wurtzite-type Al0.67Sc0.33N containing Ti at 12.5% of cation sites and charge-balancing cation vacancies at 4.17% of cation sites, fully relaxed Al24Sc16Ti6N48 supercell, one special quasi-random structure / r2SCAN+rVV10 / average Z*_Born(Al) for directions perpendicular to c: 2.73 e / mean transverse (Born) effective charge Z*_T of Al for displacement and polarization along c: 2.83 e / average Z*_Born(Sc) for directions perpendicular to c: 3.10 e / mean transverse (Born) effective charge Z*_T of Sc for displacement and polarization along c: 3.51 e / average Z*_Born(Ti) for directions perpendicular to c: 3.72 e / mean transverse (Born) effective charge Z*_T of Ti for displacement and polarization along c: 4.40 e
Hf0.5Zr0.5O2:C (Pca2₁, C on 6.25% of cation sites), cell and ions relaxed to zero stress, single Hf15Zr15C2O64 SQS cell, single-domain state, 1 along the long axis, 3 along P measured from the fluorite phase / r2SCAN+rVV10 (remark: not checked against measurements) / elastic stiffness constant C44: 78 GPa / elastic stiffness constant C55: 78 GPa / elastic stiffness constant C66: 109 GPa